Calculated properties

Calculations on an O atom (neighbours Ga at 1.95 Å (which has 5 O), Zn at 2.04 Å (4 O), In at 2.25 Å (5 O), In at 2.42 Å (6 O); 2.68 Å from the defect) at an O vacancy (charge +1; the missing O was bonded to 3 In and 1 Zn; nearest metals In at 2.1 Å, Zn at 2.2 Å, In at 2.6 Å, In at 3.1 Å and In at 3.3 Å) in InGaZnO4 (amorphous, quench rate = 3 K/ps) with LAK on r²SCAN geometries (remark: a learned potential made the glass; it may ionize in a larger cell; this form is never the stable one in HSE06) yield a net s spin on the atom (in its PAW sphere) of 0.010 electrons and a net p spin on the atom (in its PAW sphere) of 0.034 electrons.